1. In3NP2 (P3m1), S_N defect, 1 in 4: rev-vdW-DF2 energy of substitution -2.4 eV
2. Ge3Si3N8 (P31c), Al substituting for Ge, 1 in 6: DFT-r2SCAN energy of substitution -0.9 eV
3. rock-salt ZrN (Fm-3m), (001) surface, 9.2 Å film: optB88-vdW work function Φ 2.5 eV [measured: ZrN (Fm-3m): work function = 3.9 eV]
4. SnSi5C6 (C2), neutral C_i defect, 36-atom cell, from the pure elements: PET-OMat-S (machine-learned potential) formation energy 4.9 eV
5. ordered W0.5Mo0.5(010) slab (Imma), 4.4 Å film: DFT-r2SCAN calculated electronic band gap 0.0 eV
6. FeSb2(001) slab (Pnnm), 7.8 Å film: DFT-PBE (remark: doubtful) near-Fermi-level density of states (DOS, window half-width ≈ 0.2 eV) 0.818 states/eV per atom
7. TiAg3(111) slab (Pm-3m), 7.1 Å film: DFT (LDA) near-Fermi-level density of states (DOS, window half-width ≈ 0.2 eV) 1.324 states/eV per atom, DOS spin polarization near EF 55.14 %, largest local spin magnetic moment μ_spin 1.487 μ_B
8. RuCoSi2(110) slab (P4/mmm), 4.1 Å film: DFT-PBEsol near-Fermi-level density of states (DOS, window half-width ≈ 0.2 eV) 0.744 states/eV per atom
9. InGa3AlAs5 (Cm), neutral Ga vacancy (site 3 of 3), 30-atom cell: DFT-PBE largest local spin magnetic moment μ_spin 0.115 μ_B
10. BaSrZrTiO6 (Pmmm): SevenNet-0 (machine-learned potential) bulk elastic modulus 160 GPa
11. cubic AlF3, neutral V_Al defect, 32-atom cell, Al-rich: vdW-DF-C09 formation energy 17.5 eV
12. InSb3Se2Te4 (Pm), sheet, 1 layer: DFT-HSE06 calculated electronic band gap 0.7 eV
13. TiNbGe2Si2 (F222): PET-OMAD-S (machine-learned potential) atomic volume 15 Å^3/atom
14. TiCo2Mn (Fm-3m): DFT (LDA) atomic volume 11 Å^3/atom
15. Pb4TeS3 (Pm-3m): PET-MAD-S 1.6 (machine-learned potential) atomic volume 29 Å^3/atom
16. ordered InSe0.5S0.5 (Cm): DFT (LDA) calculated smallest valence-to-conduction band gap at the same k-point 0.339 eV